Calculated properties

r²SCAN with HSE06 band edges predicts that the barium/boron phosphide (001) interface (remark: this method failed a lab check: a barrier's change between two contacts on one III–V crystal; this method failed a lab check: a barrier's change between two nitrides or other such compounds on Si or Ge) has an electron barrier of 1.16 eV and a hole barrier of 0.788 eV.